Simulation summary

a-Al₂O₃ functionalized with OH at 7.2 groups/nm², F atom (bonded to Al of the surface) of reacted HF (split into F (on Al) and H (on O)), adsorbate coverage of 0.90 per nm² by HSE06 ΔSCF on r²SCAN+rVV10 geometries (remark: not checked against measurements; one small patch, and a learned potential made the glass; the surface is metastable, as it has a lower form; other products may be lower) -> ΔBE(F 1s) vs. F bonded to H in HF(g) -4.45 eV
amorphous SiO₂ surface at a coverage of 4.1 Si-CH₃ groups per nm², F atom (bonded to Si of the surface) of reacted XeF2 (split into Xe (with no bond to the surface), CH3F (with CH3 from the slab, with no bond to the surface) and F (on Si)), adsorbate coverage of 0.69 per nm² by HSE06 ΔSCF on r²SCAN+rVV10 geometries (remark: not checked against measurements; one small patch, and a learned potential made the glass; other products may be lower) -> ΔBE(F 1s) vs. F bonded to Xe in XeF₂(g) 0.31 eV
a-InGaZnO₄ functionalized with OH at 6.9 groups/nm², F atom (bonded to Si; F-Si 1.66 Å) of intact adsorbed SiF4, adsorbate coverage of 0.86 per nm² by HSE06 ΔSCF on r²SCAN+rVV10 geometries (remark: not checked against measurements; one small patch, and a learned potential made the glass; the surface is metastable, as it has a lower form; a bond of the surface opens) -> ΔBE(F 1s) vs. F bonded to Si in SiF₄(g) -3.03 eV
clean RuAl(110) slab, F atom (bonded to Ta, and to Ru of the surface; one of 2 alike) of intact adsorbed TaF5, adsorbate coverage of 1.00 per nm² by r²SCAN ΔSCF on r²SCAN+rVV10 geometries (remark: not checked against measurements) -> core-level shift (CLS) of F 1s, after addition of the surface's pre-adsorption work function, with respect to F bonded to Ta and 1.88 Å from its heavy neighbour in the free TaF₅ molecule -3.47 eV, initial-state part of the F 1s shift (relative to F bonded to Ta in gaseous TaF5, 1.88 Å from its heavy neighbour, after adding the adsorbate-free surface's work function) -0.27 eV, final-state (screening) part of the F 1s shift (relative to F bonded to Ta in gaseous TaF5, 1.88 Å from its heavy neighbour, after adding the adsorbate-free surface's work function) -3.20 eV
adsorbate-free Mo(110), F atom (bonded to 3 Mo of the surface; one of 2 alike) of reacted F2 (split into 2 × F (on Mo)), adsorbate coverage of 0.89 per nm² by PBEsol ΔSCF on r²SCAN+rVV10 geometries (remark: not checked against measurements; other products may be lower) -> F 1s binding energy shift relative to F bonded to F in gas-phase F₂, after adding the work function of the adsorbate-free surface -7.37 eV
adsorbate-free Ir(111), F atom (in FN; bonded to N) of reacted NF3 (split into FN (on Ir) and 2 × F (on Ir)), adsorbate coverage of 0.98 per nm² by PBEsol ΔSCF on r²SCAN+rVV10 geometries (remark: not checked against measurements; other products may be lower) -> chemical shift of the fluorine 1s binding energy relative to fluorine bonded to nitrogen in NF₃ vapour, corrected by adding the work function of the adsorbate-free surface -4.99 eV
H-terminated Si₀.₅Ge₀.₅(100)-(2×1) (one H per dimer atom), F atom (bonded to Ge of the surface) of reacted XeF2 (split into Xe (with no bond to the surface), F (on Si) and F (on Ge)), adsorbate coverage of 0.82 per nm² by HSE06 ΔSCF on r²SCAN+rVV10 geometries (remark: not checked against measurements; one random arrangement of the alloy; other products may be lower) -> ΔBE(F 1s) vs. F bonded to Xe in XeF₂(g) -2.45 eV
bare TiN(100), F atom (bonded to Ti of the surface) of reacted HF (split into F (on Ti) and H (on Ti)), coverage 0.86 per nm² by RPBE ΔSCF on r²SCAN+rVV10 geometries (remark: not checked against measurements; other products may be lower) -> chemical shift of the fluorine 1s binding energy relative to fluorine bonded to hydrogen in HF vapour, corrected by adding the work function of the adsorbate-free surface -7.76 eV